First-principles data

4H-SiC, Tc at the Si position, 4H polytype, charge 0, spin 1/2, on the quasi-cubic site of Si, about C1 symmetry, nucleus: C with 3 Si at 1.87 to 1.89 Å and 1 Tc at 1.97 Å, 1.97 Å from the atom with the most spin, mean of 2 alike; r2SCAN on HSE06 geometries; net unpaired spin inside the atomic Voronoi polyhedron 0.018 electrons
HfO<sub>2</sub> [Pca2<sub>1</sub>], Ti at the Hf position paired with H at an interstitial site, charge +2, spin 1/2, about C1 symmetry, nucleus: Hf with 7 O at 2.03 to 2.23 Å, 3.17 Å from the atom with the most spin; r2SCAN on HSE06 geometries (remark: the electron may be partly the host's own); net unpaired spin inside the atomic Voronoi polyhedron -0.005 electrons
diamond cubic Si [Fd-3m], Cl at a substitutional site, charge 0, spin 1/2, about C1 symmetry, nucleus: Si with 3 Si at 2.30 to 2.31 Å, 4.35 Å from the atom with the most spin; r2SCAN on HSE06 geometries (remark: may be spin-contaminated); net unpaired spin inside the atomic Voronoi polyhedron 0.433 electrons
HfZrO<sub>4</sub> [Pc], Al at the Zr position paired with Ti at the Hf position, polar orthorhombic phase, Hf and Zr in alternate (001) planes, charge -2, spin 1/2, about C1 symmetry, nucleus: Hf with 7 O at 2.02 to 2.31 Å, 3.78 Å from the atom with the most spin; DD-PBE0 on HSE06 geometries; net unpaired spin inside the atomic Voronoi polyhedron 0.002 electrons